Calculated properties

1. amorphous indium-zinc oxide (2:1 In:Zn), In atom (with a share of the trapped electrons; neighbours O at 2.14, 2.23 and 2.45 Å; H at 1.97 Å; nearest metal In at 3.24 Å; 1.52 Å from the defect) at an O vacancy with one H 3.1 Å away (charge -1; as H on metal; the missing O was bonded to 3 In; the metals nearest to the vacant site are In at 1.5 Å, In at 2.1 Å, In at 2.4 Å, Zn at 2.4 Å and In at 3.6 Å): r²SCAN (remark: such values missed their lab check, which had only other elements; a learned potential made the glass; it may ionize in a larger cell; metals trap two of the electrons, and in HSE06 such forms are almost never as stable as charge +1; includes a lasting rearrangement of the glass) quadrupole coupling C_Q of ¹¹⁵In 183 MHz, field-gradient asymmetry η 0.49
2. amorphous In-Zn oxide (In:Zn = 5:1), In atom (bonded to 5 O and 1 H; to 6 O without the defect; 2.12 Å from the defect) at an O vacancy holding one H (charge +1; as H on metal; the missing O was bonded to 3 In and 1 Zn; nearest metals In at 2.1 Å, In at 2.2 Å, In at 2.6 Å, Zn at 3.3 Å and In at 3.4 Å): HSE06 on r²SCAN geometries (remark: such values missed their lab check, which had only other elements; a learned potential made the glass; the sign means little, as η is near 1) quadrupole coupling C_Q of ¹¹⁵In -234 MHz
3. a-InGaZnO (In:Ga:Zn = 1:4:1), In atom (bonded to 5 O; to 6 O without the defect; 2.48 Å from the defect) at an O vacancy (charge 0; the missing O was bonded to 1 In and 3 Ga; nearest metals Ga at 1.5 Å, Ga at 2.0 Å, Ga at 2.4 Å, In at 2.5 Å and Ga at 3.2 Å): r²SCAN (remark: such values missed their lab check, which had only other elements; a learned potential made the glass) quadrupole coupling C_Q of ¹¹⁵In 204 MHz, field-gradient asymmetry η 0.77
4. amorphous indium-gallium oxide (1:1 In:Ga), In atom (with a share of the trapped electrons; neighbours O at 2.08, 2.16, 2.18 and 2.40 Å; nearest metal Ga at 2.95 Å; 1.98 Å from the defect) at an O vacancy (charge 0; the missing O was bonded to 2 In and 1 Ga; nearest metals Ga at 1.6 Å, In at 2.0 Å, In at 2.3 Å, In at 3.6 Å and In at 3.7 Å): r²SCAN (remark: such values missed their lab check, which had only other elements; a learned potential made the glass) quadrupole coupling C_Q of ¹¹⁵In -211 MHz, field-gradient asymmetry η 0.86
5. amorphous In-Ga-Zn oxide (In:Ga:Zn = 5:1:6), In atom (bonded to 6 O; 3.94 Å from the defect) at an O vacancy with one H 2.0 Å away (charge -1; as H on metal; the missing O was bonded to 1 In, 1 Ga and 1 Zn; the metals nearest to the vacant site are Zn at 1.6 Å, Ga at 1.7 Å, In at 2.3 Å, Zn at 3.4 Å and In at 3.4 Å): HSE06 on r²SCAN geometries (remark: such values missed their lab check, which had only other elements; a learned potential made the glass; it may ionize in a larger cell; metals trap two of the electrons, and in HSE06 such forms are almost never as stable as charge +1) quadrupole coupling C_Q of ¹¹⁵In 137 MHz
6. a-InGaZnO (In:Ga:Zn = 2:1:3), In atom (bonded to 5 O at 2.10 to 2.18 Å), quenched structure 3, no defects: r²SCAN (remark: such values missed their lab check, which had only other elements; a learned potential made the glass) quadrupole coupling C_Q of ¹¹⁵In 206 MHz, field-gradient asymmetry η 0.62
7. amorphous indium-zinc oxide (1:1 In:Zn), In atom (bonded to 5 O at 2.03 to 2.36 Å), quenched structure 5, no defects: r²SCAN (remark: such values missed their lab check, which had only other elements; a learned potential made the glass) quadrupole coupling C_Q of ¹¹⁵In -331 MHz, field-gradient asymmetry η 0.34
8. amorphous indium-gallium oxide (2:1 In:Ga), In atom (bonded to 5 O; 3.31 Å from the defect) at an O vacancy (charge 0; the missing O was bonded to 2 In and 1 Ga; nearest metals In at 1.6 Å, Ga at 1.7 Å, In at 2.6 Å, In at 3.3 Å and In at 3.6 Å): r²SCAN (remark: such values missed their lab check, which had only other elements; a learned potential made the glass) quadrupole coupling C_Q of ¹¹⁵In 146 MHz, field-gradient asymmetry η 0.85
9. amorphous In2O3, In atom (bonded to 6 O; 3.96 Å from the defect) at interstitial H (charge +1; as a hydroxyl; nearest metals In at 2.6 Å, In at 2.7 Å, In at 2.8 Å, In at 2.9 Å and In at 2.9 Å): HSE06 on r²SCAN geometries (remark: such values missed their lab check, which had only other elements; a learned potential made the glass) quadrupole coupling C_Q of ¹¹⁵In 224 MHz
10. a-InGaZnO (In:Ga:Zn = 1:2:1), In atom (bonded to 6 O at 2.09 to 2.52 Å), quenched structure 8, no defects: r²SCAN (remark: such values missed their lab check, which had only other elements; a learned potential made the glass) quadrupole coupling C_Q of ¹¹⁵In 203 MHz, field-gradient asymmetry η 0.50
11. a-InGaZnO (In:Ga:Zn = 3:2:1), In atom (neighbours O at 2.10, 2.13, 2.14 and 2.34 Å; H at 1.77 Å; nearest metal Zn at 2.93 Å; 1.77 Å from the defect) at an O vacancy holding one H (charge -1; as H on metal; the missing O was bonded to 2 In, 1 Ga and 1 Zn; nearest metals Ga at 1.6 Å, In at 2.1 Å, In at 2.2 Å, Zn at 2.9 Å and Zn at 3.0 Å): HSE06 on r²SCAN geometries (remark: such values missed their lab check, which had only other elements; a learned potential made the glass; it may ionize in a larger cell; metals trap two of the electrons, and in HSE06 such forms are almost never as stable as charge +1; the sign means little, as η is near 1) quadrupole coupling C_Q of ¹¹⁵In -394 MHz, field-gradient asymmetry η 0.99
12. a-InGaZnO (In:Ga:Zn = 2:3:1), In atom (bonded to 6 O at 2.11 to 2.40 Å), quenched structure 8, no defects: r²SCAN (remark: such values missed their lab check, which had only other elements; a learned potential made the glass) quadrupole coupling C_Q of ¹¹⁵In 241 MHz, field-gradient asymmetry η 0.34
13. amorphous indium-zinc oxide (1:3 In:Zn), In atom (bonded to 6 O; 2.93 Å from the defect) at interstitial H (charge -1; as H on metal; nearest metals Zn at 1.6 Å, Zn at 1.7 Å, Zn at 2.7 Å, In at 2.9 Å and Zn at 3.2 Å): LAK on r²SCAN geometries (remark: such values missed their lab check, which had only other elements; a learned potential made the glass; usually not the lowest form at this charge; includes a lasting rearrangement of the glass) quadrupole coupling C_Q of ¹¹⁵In -257 MHz
14. a-InGaZnO (In:Ga:Zn = 10:1:1), In atom (bonded to 5 O; 3.43 Å from the defect) at an O vacancy holding two H (charge +2; as one H on metal and a hydroxyl; the missing O was bonded to 2 In and 1 Ga; nearest metals Ga at 1.8 Å, In at 2.0 Å, In at 2.3 Å, In at 3.2 Å and In at 3.5 Å): HSE06 on r²SCAN geometries (remark: such values missed their lab check, which had only other elements; a learned potential made the glass) quadrupole coupling C_Q of ¹¹⁵In -151 MHz
15. amorphous InGaZnO4 of low density (4.75 g/cm³), In atom (bonded to 4 O and 1 H; to 5 O without the defect; 1.93 Å from the defect) at an O vacancy holding one H (charge -1; as H on metal; the missing O was bonded to 3 In; nearest metals In at 1.7 Å, In at 1.7 Å, In at 2.2 Å, Zn at 3.1 Å and Zn at 3.3 Å): HSE06 on r²SCAN geometries (remark: such values missed their lab check, which had only other elements; a learned potential made the glass; it may ionize in a larger cell; metals trap two of the electrons, and in HSE06 such forms are almost never as stable as charge +1) quadrupole coupling C_Q of ¹¹⁵In 223 MHz
16. amorphous In-Ga oxide (In:Ga = 1:2), In atom (bonded to 6 O at 2.03 to 2.52 Å), defect-free, quenched sample 7: HSE06 on r²SCAN geometries (remark: such values missed their lab check, which had only other elements; a learned potential made the glass) quadrupole coupling C_Q of ¹¹⁵In -317 MHz
17. amorphous indium-gallium oxide (3:1 In:Ga), In atom (bonded to 6 O; 3.50 Å from the defect) at an O vacancy holding two H (charge +2; as one H on metal and a hydroxyl; the missing O was bonded to 2 In and 2 Ga; nearest metals Ga at 1.8 Å, In at 2.4 Å, Ga at 2.4 Å, In at 2.4 Å and Ga at 3.4 Å): r²SCAN (remark: such values missed their lab check, which had only other elements; a learned potential made the glass) quadrupole coupling C_Q of ¹¹⁵In 101 MHz, field-gradient asymmetry η 0.60
18. a-InGaZnO (In:Ga:Zn = 2:1:2), In atom (bonded to 5 O; 3.19 Å from the defect) at an O vacancy (charge +2; the missing O was bonded to 2 In, 1 Ga and 1 Zn; nearest metals Ga at 2.1 Å, Zn at 2.4 Å, In at 2.4 Å, In at 2.7 Å and Ga at 3.0 Å): HSE06 on r²SCAN geometries (remark: such values missed their lab check, which had only other elements; a learned potential made the glass; includes a lasting rearrangement of the glass; the sign means little, as η is near 1) quadrupole coupling C_Q of ¹¹⁵In 188 MHz
19. a-InGaZnO (In:Ga:Zn = 4:1:1), In atom (with a share of the trapped electrons; neighbours O at 2.15, 2.20, 2.26, 2.37 and 2.51 Å; nearest metal Ga at 2.81 Å; 1.71 Å from the defect) at an O vacancy with one H 2.6 Å away (charge -1; as H on metal; the missing O was bonded to 3 In and 1 Zn; the metals nearest to the vacant site are Ga at 1.7 Å, In at 1.7 Å, In at 2.5 Å, In at 2.9 Å and Zn at 3.2 Å): r²SCAN (remark: such values missed their lab check, which had only other elements; a learned potential made the glass; metals trap two of the electrons, and in HSE06 such forms are almost never as stable as charge +1) quadrupole coupling C_Q of ¹¹⁵In -190 MHz, field-gradient asymmetry η 0.32
20. a-InGaZnO (In:Ga:Zn = 3:1:1), In atom (bonded to 6 O; 2.49 Å from the defect) at interstitial H (charge -1; as a hydroxyl; nearest metals Zn at 2.3 Å, In at 2.4 Å, In at 2.5 Å, In at 3.0 Å and In at 3.2 Å): LAK on r²SCAN geometries (remark: such values missed their lab check, which had only other elements; a learned potential made the glass; it may ionize in a larger cell; metals trap two of the electrons, and in HSE06 such forms are almost never as stable as charge +1) quadrupole coupling C_Q of ¹¹⁵In -166 MHz
21. a-InGaZnO (In:Ga:Zn = 1:1:4), In atom (bonded to 5 O; 3.03 Å from the defect) at an O vacancy holding one H (charge +1; as H on metal; the missing O was bonded to 1 In and 2 Zn; nearest metals Zn at 1.7 Å, Zn at 1.7 Å, Zn at 2.8 Å, In at 3.0 Å and In at 3.3 Å): HSE06 on r²SCAN geometries (remark: such values missed their lab check, which had only other elements; a learned potential made the glass; includes a lasting rearrangement of the glass) quadrupole coupling C_Q of ¹¹⁵In 243 MHz
22. a-InGaZnO (In:Ga:Zn = 1:1:2), In atom (bonded to 6 O at 2.10 to 2.47 Å), quenched structure 7, no defects: HSE06 on r²SCAN geometries (remark: such values missed their lab check, which had only other elements; a learned potential made the glass) quadrupole coupling C_Q of ¹¹⁵In 258 MHz
23. a-InGaZnO (In:Ga:Zn = 5:1:3), In atom (bonded to 6 O; 3.61 Å from the defect) at interstitial H (charge +1; as a hydroxyl; nearest metals Zn at 2.6 Å, In at 2.6 Å, In at 2.7 Å, In at 2.7 Å and In at 2.8 Å): HSE06 on r²SCAN geometries (remark: such values missed their lab check, which had only other elements; a learned potential made the glass) quadrupole coupling C_Q of ¹¹⁵In 263 MHz
24. a-InGaZnO (In:Ga:Zn = 2:1:1), In atom (with a share of the trapped electrons; neighbours O at 2.17, 2.20, 2.22, 2.24 and 2.32 Å; nearest metal In at 2.78 Å; 3.2 Å from the defect) at interstitial H (charge -1; as a hydroxyl; nearest metals In at 2.4 Å, Ga at 2.5 Å, In at 2.8 Å, In at 2.8 Å and In at 3.2 Å): r²SCAN (remark: such values missed their lab check, which had only other elements; a learned potential made the glass; it may ionize in a larger cell; metals trap two of the electrons, and in HSE06 such forms are almost never as stable as charge +1; includes a lasting rearrangement of the glass; the sign means little, as η is near 1) quadrupole coupling C_Q of ¹¹⁵In 175 MHz, field-gradient asymmetry η 0.86
25. amorphous indium-zinc oxide (1:5 In:Zn), In atom (bonded to 6 O; 2.76 Å from the defect) at interstitial H (charge +1; as a hydroxyl; nearest metals Zn at 2.2 Å, Zn at 2.4 Å, Zn at 2.6 Å, Zn at 2.7 Å and In at 2.8 Å): LAK on r²SCAN geometries (remark: such values missed their lab check, which had only other elements; a learned potential made the glass) quadrupole coupling C_Q of ¹¹⁵In -95 MHz